| crystal | symmetry | functional | remark | static permittivity | measured |
|---|---|---|---|---|---|
| Ba4Bi2O9 | P-1, No. 2 | r²SCAN | - | 22 | - |
| CIPS (CuInP2S6) | Cc | r²SCAN and r²SCAN+rVV10 | - | 10 | - |
| Ca2MgN2 | P21/c | r²SCAN | - | 13 | - |
| Mg2CdSe3 | Cc, No. 9 | r²SCAN and r²SCAN+rVV10 | - | 8 | - |
| ZnCrSF5 | P1, No. 1 | r²SCAN+U and HSE06 | - | 5 | - |
| MoS2 | P63/mmc, No. 194 | r²SCAN and r²SCAN+rVV10 | has imaginary modes | 10 | static permittivity 6.28 (2H, along c, infrared reflectivity) |
| Cu2MoS4 | P-42m | r²SCAN and r²SCAN+rVV10 | - | 7 | - |
| Cs2NaTbCl6 | Fm-3m | r²SCAN and r²SCAN+rVV10 | - | 8 | - |
| InSb(P2O7)2 | Pna21, No. 33 | r²SCAN | - | 6 | - |
| Ba2Mg7F18 | P-1 | r²SCAN | - | 7 | - |
| Pu(SO4)(TeO3) | P21/c, No. 14 | r²SCAN+rVV10 and HSE06 | - | 12 | - |
| Sr3InCrO6 | R-3c, No. 167 | r²SCAN+U and HSE06 | - | 12 | - |